DFT results

antimony sulphoiodide (SbSI) (C2/m, No. 12), N_{S} center, 1-in-12 replacement
functional: HSE06+D3(BJ)
remark: doubtful: it includes the strain energy of another functional's geometry
substitution energy: 3.10 eV